Relaxed structures from a DFT study of Ta on Mo's site next to interstitial H in MoS2 (P63/mmc); 2H polytype, at the measured lattice

They can include metastable forms, forms that only their symmetry keeps from distorting, and reference structures, such as a clean host or a free molecule. Many lattices were held, and may come from another functional. Learned potentials proposed many of the starting structures, and made any amorphous part.

A supercell with the defect (1 H, 23 Mo, 48 S and 1 Ta atoms), relaxed in r2SCAN:
73
Lattice="0 10.9777 0 9.507 -5.4889 0 -3.169 0 -12.324" pbc="T T T"
S 3.167 -1.837 -10.796
S 6.335 -1.836 -10.797
S -1.586 0.91 -10.796
S 1.583 0.909 -10.796
S 4.751 0.908 -10.797
S 0 3.654 -10.797
S 3.168 3.653 -10.797
S 6.338 3.653 -10.797
S -1.586 6.398 -10.798
S 1.584 6.396 -10.795
S 4.752 6.397 -10.796
S -0.002 9.142 -10.797
Mo 6.336 -3.666 -9.243
Mo 1.582 -0.921 -9.243
Mo 4.75 -0.922 -9.243
Mo -0.002 1.824 -9.243
Mo 3.167 1.823 -9.243
Mo 6.336 1.823 -9.244
Mo -1.587 4.567 -9.245
Mo 1.583 4.567 -9.242
Mo 4.752 4.567 -9.244
Mo -0.002 7.312 -9.243
Mo 3.167 7.312 -9.242
Mo -1.586 10.057 -9.243
S 3.167 -1.836 -7.69
S 6.336 -1.836 -7.69
S -1.586 0.908 -7.69
S 1.583 0.909 -7.69
S 4.752 0.908 -7.691
S -0.003 3.653 -7.69
S 3.169 3.653 -7.69
S 6.337 3.652 -7.69
S -1.587 6.396 -7.691
S 1.583 6.397 -7.688
S 4.753 6.396 -7.69
S -0.001 9.142 -7.69
S 1.587 -0.865 -4.653
S 1.587 4.545 -4.659
S -0.05 7.325 -4.662
S 3.225 7.325 -4.663
S 6.354 -3.657 -4.638
S 4.761 -0.905 -4.638
S 7.917 -0.916 -4.635
S 0 1.839 -4.639
S 3.174 1.838 -4.639
S 6.327 1.832 -4.638
S 4.764 4.573 -4.635
S 7.92 4.584 -4.639
Mo 7.934 -4.569 -3.081
Mo 3.193 -1.807 -3.081
Mo 6.339 -1.828 -3.081
Mo 1.588 0.942 -3.081
Mo 4.749 0.92 -3.081
Mo 7.897 0.907 -3.081
Mo -0.011 3.655 -3.081
Mo 3.187 3.655 -3.081
Mo 6.344 3.661 -3.081
Ta 1.588 6.381 -3.081
Mo 4.786 6.396 -3.081
H 1.587 8.297 -3.08
Mo -0.018 9.17 -3.081
S 6.354 -3.658 -1.524
S 1.587 -0.866 -1.509
S 4.761 -0.906 -1.523
S 7.917 -0.916 -1.526
S 0 1.838 -1.523
S 3.174 1.838 -1.523
S 6.327 1.831 -1.524
S 1.587 4.545 -1.502
S 4.764 4.572 -1.526
S 7.92 4.583 -1.523
S -0.05 7.325 -1.499
S 3.225 7.325 -1.499

A supercell with the defect (1 H, 23 Mo, 48 S and 1 Ta atoms), relaxed in HSE06:
73
Lattice="0 10.9777 0 9.507 -5.4889 0 -3.169 0 -12.324" pbc="T T T"
S 3.166 -1.838 -10.78
S 6.334 -1.837 -10.781
S -1.587 0.908 -10.78
S 1.582 0.907 -10.78
S 4.75 0.906 -10.78
S -0.001 3.652 -10.78
S 3.167 3.652 -10.78
S 6.336 3.652 -10.781
S -1.587 6.396 -10.782
S 1.583 6.395 -10.779
S 4.751 6.396 -10.78
S -0.003 9.14 -10.78
Mo 6.335 -3.667 -9.243
Mo 1.581 -0.922 -9.243
Mo 4.75 -0.923 -9.243
Mo -0.003 1.822 -9.243
Mo 3.166 1.822 -9.243
Mo 6.335 1.821 -9.244
Mo -1.588 4.566 -9.245
Mo 1.582 4.566 -9.242
Mo 4.751 4.566 -9.244
Mo -0.003 7.31 -9.243
Mo 3.166 7.31 -9.242
Mo -1.587 10.055 -9.243
S 3.166 -1.837 -7.706
S 6.336 -1.838 -7.707
S -1.587 0.907 -7.707
S 1.582 0.907 -7.706
S 4.751 0.907 -7.707
S -0.004 3.652 -7.706
S 3.168 3.651 -7.706
S 6.336 3.651 -7.707
S -1.587 6.395 -7.707
S 1.582 6.396 -7.705
S 4.752 6.394 -7.706
S -0.002 9.14 -7.706
S 6.356 -3.656 -4.622
S 1.588 -0.864 -4.635
S 4.763 -0.903 -4.623
S 7.918 -0.915 -4.618
S 0.001 1.839 -4.623
S 3.176 1.839 -4.623
S 6.328 1.833 -4.622
S 1.588 4.541 -4.645
S 4.766 4.574 -4.619
S 7.92 4.586 -4.624
S -0.053 7.329 -4.646
S 3.229 7.329 -4.646
Mo 7.934 -4.569 -3.081
Mo 3.196 -1.803 -3.081
Mo 6.339 -1.826 -3.081
Mo 1.589 0.944 -3.081
Mo 4.751 0.92 -3.081
Mo 7.895 0.908 -3.081
Mo -0.012 3.654 -3.081
Mo 3.19 3.654 -3.081
Mo 6.345 3.663 -3.081
Ta 1.589 6.38 -3.081
Mo 4.79 6.397 -3.081
H 1.588 8.303 -3.08
Mo -0.019 9.175 -3.081
S 6.356 -3.656 -1.54
S 1.588 -0.864 -1.527
S 4.763 -0.903 -1.539
S 7.918 -0.915 -1.543
S 0 1.838 -1.539
S 3.176 1.838 -1.539
S 6.328 1.833 -1.54
S 1.588 4.54 -1.517
S 4.766 4.574 -1.543
S 7.92 4.585 -1.538
S -0.053 7.329 -1.515
S 3.229 7.329 -1.515

A supercell with the defect (1 H, 23 Mo, 48 S and 1 Ta atoms), relaxed in PBEsol:
73
Lattice="0 10.9777 0 9.507 -5.4889 0 -3.169 0 -12.324" pbc="T T T"
S 3.166 -1.841 -10.793
S 6.334 -1.84 -10.794
S -1.587 0.905 -10.794
S 1.582 0.904 -10.793
S 4.75 0.903 -10.794
S -0.002 3.649 -10.794
S 3.166 3.649 -10.794
S 6.336 3.648 -10.794
S -1.587 6.393 -10.795
S 1.582 6.392 -10.793
S 4.75 6.393 -10.793
S -0.003 9.137 -10.794
Mo 6.334 -3.67 -9.244
Mo 1.58 -0.926 -9.244
Mo 4.749 -0.926 -9.243
Mo -0.004 1.819 -9.243
Mo 3.165 1.819 -9.244
Mo 6.334 1.818 -9.244
Mo -1.589 4.563 -9.245
Mo 1.581 4.563 -9.242
Mo 4.75 4.562 -9.244
Mo -0.004 7.307 -9.244
Mo 3.165 7.307 -9.243
Mo -1.588 10.052 -9.244
S 3.165 -1.841 -7.693
S 6.335 -1.841 -7.694
S -1.588 0.904 -7.694
S 1.582 0.904 -7.693
S 4.751 0.903 -7.694
S -0.004 3.649 -7.693
S 3.167 3.648 -7.693
S 6.336 3.647 -7.694
S -1.588 6.391 -7.694
S 1.581 6.392 -7.692
S 4.751 6.391 -7.694
S -0.003 9.137 -7.693
S 1.589 4.543 -4.658
S -0.052 7.332 -4.659
S 3.229 7.332 -4.659
S 6.357 -3.651 -4.635
S 1.588 -0.864 -4.647
S 4.765 -0.899 -4.636
S 7.92 -0.91 -4.631
S 0.002 1.842 -4.636
S 3.175 1.842 -4.636
S 6.327 1.838 -4.635
S 4.764 4.579 -4.632
S 7.919 4.589 -4.636
Mo 7.936 -4.564 -3.081
Mo 3.199 -1.802 -3.081
Mo 6.342 -1.823 -3.081
Mo 1.589 0.946 -3.081
Mo 4.751 0.925 -3.081
Mo 7.897 0.914 -3.08
Mo -0.008 3.657 -3.08
Mo 3.187 3.658 -3.081
Mo 6.344 3.666 -3.081
Ta 1.59 6.383 -3.081
Mo 4.789 6.404 -3.081
H 1.589 8.3 -3.079
Mo -0.02 9.176 -3.081
S 6.357 -3.652 -1.526
S 1.588 -0.864 -1.514
S 4.765 -0.9 -1.525
S 7.92 -0.911 -1.529
S 0.002 1.841 -1.525
S 3.176 1.841 -1.525
S 6.327 1.837 -1.526
S 1.589 4.542 -1.504
S 4.764 4.578 -1.53
S 7.919 4.589 -1.525
S -0.052 7.331 -1.502
S 3.229 7.331 -1.502

A supercell with the defect (1 H, 23 Mo, 48 S and 1 Ta atoms), relaxed in RPBE:
73
Lattice="0 10.9777 0 9.507 -5.4889 0 -3.169 0 -12.324" pbc="T T T"
S 3.167 -1.84 -10.809
S 6.335 -1.84 -10.81
S -1.586 0.906 -10.809
S 1.583 0.905 -10.809
S 4.751 0.904 -10.809
S -0.001 3.65 -10.809
S 3.167 3.649 -10.809
S 6.337 3.649 -10.81
S -1.586 6.394 -10.811
S 1.583 6.393 -10.808
S 4.751 6.394 -10.809
S -0.002 9.138 -10.809
Mo 6.335 -3.67 -9.243
Mo 1.582 -0.925 -9.243
Mo 4.75 -0.926 -9.243
Mo -0.003 1.82 -9.243
Mo 3.167 1.819 -9.243
Mo 6.336 1.819 -9.244
Mo -1.588 4.563 -9.245
Mo 1.582 4.563 -9.242
Mo 4.752 4.563 -9.244
Mo -0.002 7.308 -9.243
Mo 3.166 7.308 -9.242
Mo -1.587 10.053 -9.243
S 3.166 -1.84 -7.677
S 6.336 -1.84 -7.678
S -1.586 0.905 -7.678
S 1.583 0.905 -7.677
S 4.752 0.904 -7.678
S -0.003 3.649 -7.678
S 3.169 3.649 -7.677
S 6.337 3.648 -7.678
S -1.587 6.392 -7.679
S 1.582 6.393 -7.676
S 4.752 6.392 -7.678
S -0.002 9.138 -7.677
S 6.355 -3.652 -4.651
S 1.587 -0.865 -4.664
S 4.764 -0.9 -4.651
S 0.001 1.841 -4.652
S 3.175 1.841 -4.652
S 6.327 1.837 -4.651
S 1.588 4.543 -4.674
S 7.918 4.588 -4.652
S -0.051 7.331 -4.675
S 3.226 7.331 -4.676
S 7.919 -0.911 -4.647
S 4.763 4.578 -4.648
Mo 7.934 -4.565 -3.081
Mo 3.197 -1.803 -3.081
Mo 6.341 -1.823 -3.081
Mo 1.588 0.945 -3.081
Mo 4.75 0.924 -3.081
Mo 7.897 0.913 -3.081
Mo -0.01 3.657 -3.08
Mo 3.186 3.657 -3.081
Mo 6.343 3.666 -3.081
Ta 1.588 6.381 -3.081
Mo 4.787 6.402 -3.081
H 1.587 8.3 -3.079
Mo -0.021 9.175 -3.081
S 6.355 -3.653 -1.511
S 1.587 -0.865 -1.498
S 4.764 -0.901 -1.51
S 7.919 -0.912 -1.514
S 0 1.84 -1.509
S 3.174 1.84 -1.51
S 6.327 1.836 -1.511
S 1.588 4.543 -1.487
S 4.763 4.577 -1.514
S 7.918 4.588 -1.51
S -0.051 7.33 -1.486
S 3.227 7.33 -1.486
